Simulation summary

compound & symmetry & theory & result \\
\hline
GeH$_2$At$_2$ & C2/m & r2SCAN+rVV10 & nearest neighbours (H–H) 0.75 Å; nearest neighbours (Ge–At) 3.08 Å \\
Rb$_2$HgNpBr$_6$ & R$\bar{3}$ & r2SCAN+rVV10 & nearest neighbours (Np–Br) 2.76 Å; nearest neighbours (Hg–Br) 3.39 Å; nearest neighbours (Rb–Br) 3.51 Å \\